DFT results

Hole carriers in Ca1 Cu1 P1 [P6$_{3}$/mmc, hexagonal] was studied in r²SCAN + spin-orbit coupling (remark: The undoped crystal's own electrons and holes change the coefficient by 10 μV/K or more up to 10¹⁹ per cm³ at 300 K, up to 10²⁰ at 600 K and up to 10²⁰ at 900 K, and the second set's often at heavier doping and lower temperature too. Those values hang on the overlap, and on giving electrons and holes the same relaxation time. r2SCAN can close a real gap. HSE06 gives these bands a gap of 0.40 eV), where its absolute Seebeck coefficient S(T = 300 K) at doping level N = 1e+18 cm⁻³ equals 15 μV/K, its absolute Seebeck coefficient S(T = 300 K) at doping level N = 1e+19 cm⁻³ equals 27 μV/K and its absolute Seebeck coefficient S(T = 300 K) at doping level N = 1e+20 cm⁻³ equals 60 μV/K. Within HSE06 hybrid DFT, La2 Mo2 O9 [P1, triclinic] is found to have a high-frequency relative permittivity of 4.10, a n of 2.02, a birefringence δ of 0.098, a sub-bandgap reflectance of 0.115 and an electronic polarizability of 22.5 Å³ per formula unit. Within HSE06 hybrid DFT, Ba1 Co1 F6 Mg1 [C2/c, monoclinic] is found to have a high-frequency relative permittivity of 2.07, a n of 1.44, a birefringence δ of 0.001, a sub-bandgap reflectance of 0.032 and an electronic polarizability of 8.63 Å³ per formula unit. Within r²SCAN and r²SCAN+rVV10, Mg2 S1 Te1 [I$\bar{4}$2d, tetragonal] is found to have a highest polar LO phonon frequency of 387 cm-1. Within r2SCAN meta-GGA, delafossite YbAgO$_{2}$ (at 600 K) is found to have an a-axis lattice thermal conductivity of 5.4 W m-1 K-1, a κ$_{lat}$ (b axis) of 5.4 W m-1 K-1 and a lattice thermal conductivity κ$_{l}$ in the c direction of 5.7 W m-1 K-1. Negative charge carriers (e⁻) in Al2 Se4 Zn1 [Fd$\bar{3}$m, cubic] was studied in r²SCAN + spin-orbit coupling, where its absolute Seebeck coefficient S(T = 600 K) at doping level N = 1e+18 cm⁻³ equals -568 μV/K, its absolute Seebeck coefficient S(T = 600 K) at doping level N = 1e+19 cm⁻³ equals -372 μV/K, its absolute Seebeck coefficient S(T = 600 K) at doping level N = 1e+20 cm⁻³ equals -189 μV/K and its absolute Seebeck coefficient S(T = 600 K) at doping level N = 1e+21 cm⁻³ equals -59 μV/K. Within r²SCAN + spin-orbit coupling, hole carriers in Hf2 S6 Ti1 [C2/m, monoclinic] (remark: The undoped crystal's own electrons and holes change the coefficient by 10 μV/K or more up to 10¹⁸ per cm³ at 600 K and up to 10¹⁹ at 900 K, and the second set's often at heavier doping and lower temperature too. Those values hang on the gap, and on giving electrons and holes the same relaxation time. r2SCAN usually makes a gap too narrow. HSE06 gives these bands a gap of 1.28 eV) is found to have a peak relaxation-time-normalized power factor at 300 K of 14 ×10¹⁰ W/(m K² s), a peak relaxation-time-normalized power factor at 600 K of 35 ×10¹⁰ W/(m K² s) and a peak relaxation-time-normalized power factor at 900 K of 61 ×10¹⁰ W/(m K² s). Tb5O4(SeO3)2Cl3 [C2/m] was studied in r2SCAN meta-GGA, where its high-frequency relative permittivity equals 3.65, its ionic dielectric constant equals 12.7, its n equals 1.91, its birefringence δ equals 0.122, its sub-bandgap reflectance equals 0.098 and its electronic polarizability equals 36.5 Å³ per formula unit. KNdPdO3 [C2/m] was studied in r2SCAN meta-GGA, where its rms displacement of O along one axis at 0 K equals 5.9 pm, its rms displacement of O along one axis at 300 K equals 9.1 pm, its rms displacement of K along one axis at 0 K equals 5.8 pm, its rms displacement of K along one axis at 300 K equals 11.2 pm, its rms displacement of Pd along one axis at 0 K equals 3.4 pm and its rms displacement of Pd along one axis at 300 K equals 7.0 pm. Within GGA-PBEsol, Au4 Mn1 [I4/m, tetragonal] is found to have a resistivity ρ at 300 K of 4.1 micro-ohm cm. Cd2 K1 P2 Rb1 [P$\bar{3}$m1, trigonal] was studied in r²SCAN+rVV10, where its max. phonon frequency equals 320 cm-1, its highest LO phonon frequency at Γ equals 319 cm-1, its phonon band centre equals 139 cm-1, its Debye characteristic temperature from the first moment of the phonon spectrum equals 266 K, its largest phonon DOS gap equals 100 cm-1 and its vibrational zero-point energy equals 25.8 meV/atom. Within HSE06 hybrid DFT, O6 Sn2 Ti1 [P4$_{2}$/mnm, tetragonal] is found to have a high-frequency relative permittivity of 4.50, a n of 2.12, a birefringence δ of 0.125, a sub-bandgap reflectance of 0.129 and an electronic polarizability of 13.3 Å³ per formula unit.